[HSE] NiAl₇ [C2/m, No. 12]: density of states within about 0.2 eV of the Fermi level = 0.292 states/eV per atom
[EV93] HfTaNbC₃ [P3m1, No. 156], -1.2% biaxial strain in the (11-20) plane: density of states within about 0.2 eV of the Fermi level = 0.272 states/eV per atom
[GGA-PBEsol] La₄RuAu [Cmmm, No. 65]: density of states within about 0.2 eV of the Fermi level = 1.110 states/eV per atom, Drude plasma energy (mean over directions) = 2.771 eV, resistivity times mean free path, ρλ (mean over directions) = 20.82 10⁻¹⁶ Ω m²
[HSE] Nb4Cr [R-3m]: density of states within about 0.2 eV of the Fermi level = 0.651 states/eV per atom, shear modulus (Hill average) = 50.69 GPa, Young's modulus (Hill average) = 139.8 GPa, elastic constant C11 = 254.6 GPa, elastic constant C12 = 161.7 GPa, elastic constant C13 = 167.1 GPa
[TPSS] V₂NP [P6₃/mmc, No. 194]: density of states within about 0.2 eV of the Fermi level = 0.671 states/eV per atom
[LDA] ZrSi₂ [I4/mmm, No. 139]: density of states within about 0.2 eV of the Fermi level = 0.786 states/eV per atom, mean Fermi velocity = 4.707 10⁵ m/s
[HISS] V2AuC [R-3m]: density of states within about 0.2 eV of the Fermi level = 0.357 states/eV per atom, mean Fermi velocity = 4.878 10⁵ m/s
[WC] ScTiP [P4/nmm, No. 129]: density of states within about 0.2 eV of the Fermi level = 0.936 states/eV per atom
[vdW-DF2] MnP-type PtGe, -0.75% biaxial strain in the (100) plane: density of states within about 0.2 eV of the Fermi level = 0.347 states/eV per atom, energy relative to the unstrained cell = 0.537 meV/atom, mean in-plane stress, positive in tension = -0.770 GPa
[HSE] Zr₂RhZn [Fm3̄m, No. 225]: density of states within about 0.2 eV of the Fermi level = 0.780 states/eV per atom, mean Fermi velocity = 4.063 10⁵ m/s, shear modulus (Hill average) = 15.37 GPa, Young's modulus (Hill average) = 44.50 GPa, elastic constant C11 = 184.8 GPa, elastic constant C12 = 120.0 GPa
[PBEsol+SOC] Hf2FeCu [Fm-3m]: density of states within about 0.2 eV of the Fermi level = 0.739 states/eV per atom, largest spin moment on one atom = 0.646 μB, largest orbital moment on one atom, in size = 0.027 μB
[WC] BaSr₂Zn [P4mm, No. 99]: density of states within about 0.2 eV of the Fermi level = 1.058 states/eV per atom
[v2-sregTM] SnGe₅C₂ [Cmm2, No. 35]: density of states within about 0.2 eV of the Fermi level = 0.131 states/eV per atom
[GGA-PBEsol] ZrHfNiSi3 [Amm2]: density of states within about 0.2 eV of the Fermi level = 0.576 states/eV per atom, shear modulus (Hill average) = 62.08 GPa, Young's modulus (Hill average) = 161.4 GPa, Poisson's ratio (Hill average) = 0.300, longitudinal speed of sound in a polycrystal = 5.490 km/s, transverse speed of sound in a polycrystal = 2.934 km/s
[GGA-PBEsol] CaZnGe [P4/nmm]: density of states within about 0.2 eV of the Fermi level = 0.190 states/eV per atom, shear modulus (Hill average) = 37.91 GPa, Young's modulus (Hill average) = 93.19 GPa, elastic constant C11 = 115.8 GPa, elastic constant C12 = 20.62 GPa, elastic constant C13 = 36.32 GPa
[HSE] La₃SnN [Imm2, No. 44]: density of states within about 0.2 eV of the Fermi level = 0.499 states/eV per atom